Computed values

Compound	Symmetry	System	Method	Density of states N(E) averaged over approximately EF ± 0.2 eV [states/eV per atom]
Co2CuHf4	R-3m, #166	ε_[0001] = -2.4%, uniaxial	optB88-vdW	1.040